DFT results

formula & system & method & remark & quadrupole coupling C_Q of ¹⁷O [MHz] \\
\hline
amorphous InGaZnO$_4$ generated with a cooling rate of 3 K/ps & O atom (bonded to 1 Ga and 2 Zn; 3.08 Å from the defect) at an O vacancy (charge 0; the missing O was bonded to 1 In, 1 Ga and 2 Zn; nearest metals Ga at 1.5 Å, Zn at 1.5 Å, In at 2.2 Å, Zn at 2.5 Å and Zn at 3.6 Å) & LAK on r2SCAN geometries & such values missed their lab check; a learned potential made the glass & 3.84 \\